ordered CdGe$_{0.5}$Si$_{0.5}$As$_{2}$ (I$\bar{4}$); r2SCAN+rVV10; bulk elastic modulus 67 GPa
SiPN3 (Pna21); HSE06; calculated energy band gap 5.75 eV